Computed values

Within r2SCAN ΔSCF on r2SCAN+rVV10 geometries, a surface Ir atom (bonded to H, O and 9 Ir; 1.2 Å below the adsorbate-free surface's top heavy atom) beside reacted B2H6 (split into B2H4 (on Ir and O) and 2 × H (on Ir)) on Ir(111)-(2×2) with 0.25 ML of O in fcc sites (coverage 0.98 per nm²) (remark: its lab check passed, but had no case like this; other products may be lower) is found to have an Ir 4f7/2 BE (vs. E_F, one-point calibration to experiment) of 60.63 eV, an Ir 4f7/2 chemical shift referenced to the substrate's own Ir 4f7/2 line of -0.17 eV, an Ir 4f7/2 CLS in the initial-state approximation, relative to the substrate peak of -0.23 eV and a final-state (screening) contribution to the Ir 4f7/2 binding energy shift from the substrate line of 0.06 eV. The reaction Ge (adatom) + Si (top layer) → Ge (top layer) + Si (adatom) (an adatom's exchange into the top layer) on bare Si(001)-2×1 surface (2.36 nm² cell) was studied in RPBE//r2SCAN+rVV10 (remark: not checked against measurements; a bare dimer is flat rather than buckled in some state), where its reaction energy, E(products) − E(reactants) equals 0.63 eV and its reaction energy to the product, at the best site found equals 0.35 eV. the reaction WCl* + H* → W* + HCl* on W(110) was studied in harmonic transition-state theory on RPBE//rev-vdW-DF2 (remark: only an estimate, as no saddle converged), where its log10(k_f/s⁻¹) at 200 °C, per site at unit coverages equals -14.6, its log10(k_f/s⁻¹) at 300 °C, per site at unit coverages equals -9.7, its log10(k_f/s⁻¹) at 400 °C, per site at unit coverages equals -6.3 and its log10 of the site-normalized backward rate constant in s⁻¹ at unit coverages, 300 °C equals 11.1. Hf⁺ production in the gas phase through e⁻ + HfBr → Hf⁺ + Br + 2e⁻ was studied in ωB97M-V//ωB97X-D3(BJ) (remark: not checked against measurements; includes a large, rough spin-orbit shift; spin-contaminated; an atom's spin-orbit lowering may be too small), where its thermodynamic threshold energy at 0 K equals 10.72 eV. N at the coincidence interface of Ru(0001) with two sheets of graphene (one solute atom per 0.82 nm², matched at 13:16 surface cells, rotated by 13.9°, graphene strained by -1% and -1%) was studied in RPBE+D4 (remark: not checked against measurements; an idealized interface, with no sites tried inside the graphene), where its lowest segregation energy, referenced to an interstitial site in bulk Ru (negative values favour segregation) equals -1.92 eV. Within vdW-DF2, SiH2(NHtBu)2 adsorbed on bare Mo(110) (coverage 0.65 per nm², intact) (remark: at best metastable, as a reacted form is lower in r2SCAN+rVV10) is found to have a shortest Si-Mo bond length between adsorbate and surface of 2.63 Å. Within rev-vdW-DF2, Br in place of one N atom in the top plane of the TiN(100) surface (Br relaxes off the site) (remark: this method missed its lab check on pure metals) is found to have a substitution energy (Br taken from gaseous HBr minus ½ H2, N returned to gaseous NH3 minus 3/2 H2) of -0.43 eV and an E_seg (vs. equivalent site 4.3 Å deep, negative when this site is preferred) of -6.90 eV. An O atom (bonded to 3 In; 2.65 Å from the defect) at interstitial H (charge +1; as a hydroxyl; nearest metals In at 2.6 Å, In at 2.6 Å, In at 2.7 Å, In at 3.1 Å and In at 3.3 Å) in In2O3 with an amorphous structure was studied in HSE06 on r2SCAN geometries (remark: such values missed their lab check; a learned potential made the glass), where its ¹⁷O quadrupole coupling constant (C_Q) equals 5.28 MHz.